Calculated properties

crystal, case, functional, remark, result
α-quartz SiO2, "arsenic–carbon complex (As_Si–C_O), charge -1, atom: Si with 3 O at 1.62 to 1.66 Å and 1 C at 1.77 Å, 1.7 Å from the defect", r²SCAN, -, ground-state q_Bader(Si) 3.10 e; defect-induced change in the Bader charge on silicon -0.13 e
Si(100)-(2×1) slab with one NH2 at the same end of every dimer in a row and one H at the opposite end, "surface Si atom (bonded to H and 2 Si, and to C of the adsorbate; 1.6 Å below the adsorbate-free surface's top heavy atom) beside reacted acetylacetone (enol) (inserted into a surface Si-Si bond), 0.85 nm⁻² coverage", r2SCAN on r2SCAN+rVV10 geometries, other products may be lower, Bader atomic charge q(Si) in the electronic ground state 1.24 e; q_Bader(Si) with the core hole (hole charge included) -0.06 e